crystal; space group; method; remark; result
HfZrAs2Se2; Imm2; r²SCAN; -; "principal component of the electric field gradient at the hafnium site -8.14 ×10²¹ V/m²; EFG asymmetry parameter η at the Hf site 0.57; unsigned quadrupole coupling constant (QCC) of Hf 663 MHz; frequency of the uppermost Hf NQR line 137 MHz; principal component of the electric field gradient at the zirconium site -3.14 ×10²¹ V/m²; EFG asymmetry parameter η at the Zr site 0.43"
In2La; Imma; r²SCAN; -; "stiffness matrix element C11 106 GPa; stiffness matrix element C12 39.6 GPa; stiffness matrix element C13 45.3 GPa; stiffness matrix element C22 95.3 GPa; stiffness matrix element C23 35.3 GPa; stiffness matrix element C33 80.6 GPa"
Pt5Pd4Co; P4/mmm; r²SCAN; -; "Drude plasma frequency 6.17 eV; r.m.s. Fermi speed 3.93 ×10⁵ m/s; resistivity–mean free path product (ρλ) 6.47 ×10⁻¹⁶ Ω m²; minimum plasma frequency 4.81 eV; maximum plasma frequency 6.76 eV; ρ × λ (best axis) 5.36 ×10⁻¹⁶ Ω m²"
HfAgKCl6; P-31c; r2SCAN+rVV10; -; "calculated minimum direct energy gap 3.29 eV; calculated band-gap energy (incl. SOC) 3.21 eV"
Li2CaSiS4; I-42m; r²SCAN; -; "stiffness matrix element C11 92.7 GPa; stiffness matrix element C12 19.6 GPa; stiffness matrix element C13 38.3 GPa; stiffness matrix element C33 57.4 GPa; stiffness matrix element C44 30.0 GPa; stiffness matrix element C66 24.6 GPa"
Ti2MnCu; P4/mmm; r²SCAN; -; "unscreened Drude ħω_p 4.47 eV; unscreened plasma energy (minimum over polarisation directions) 4.24 eV; energy of the lowest plasmon mode 15.32 eV; solar absorptance at zero transmittance 45 %; light transmittance τ_v of a 10 nm layer 19 %; width of the hyperbolic region 0.00 eV"
Fr2CeCl6; P-3m1; r2SCAN+U; -; "distance to the convex hull 0.0 meV atom⁻¹; ρ_calc 4.27 g cm⁻³"
Cu3K7O8; P-1; r²SCAN; -; "electron effective mass m_n* (density of states) 12 m0; electron effective density of states (Nc) at 300 K 1e+21 per cm³; splitting between the lowest and second-lowest conduction bands 0.03 eV; hole effective mass m_h* 17 m0; valence-band density-of-states effective mass 13 m0; effective valence band density of states (300 K) 1.2e+21 per cm³"
N3H11VCl5; Pnma; r2SCAN+U+rVV10; -; total magnetic moment per atom 0.00 μB per atom
PdRhZr; Cmmm; r²SCAN; -; calculated E_g 0.00 eV
Fe2KSe3; Cmcm; r²SCAN; -; "stiffness matrix element C44 4.9 GPa; stiffness matrix element C55 10.8 GPa; stiffness matrix element C66 10.3 GPa"
AlAgCu; I4mm; r²SCAN; -; resistivity–mean free path product along the worst axis 16.6 ×10⁻¹⁶ Ω m²
BiPbLiF8; I-4; r²SCAN; -; "ab-plane effective electron mass 8.0 m0; effective mass of electrons along the crystallographic c axis 6.0 m0"
Al2ZnPdSc4; R-3m; r²SCAN; -; "imaginary part of the interband dielectric function at 3 eV 11; imaginary part of the interband dielectric function at 5 eV 9.0"
TbMoO4Br; P-1; HSE; 4f levels left out; calculated E_g 2.82 eV
Bi3Sc10Te3; P-62m; r²SCAN; -; bulk elastic modulus 72 GPa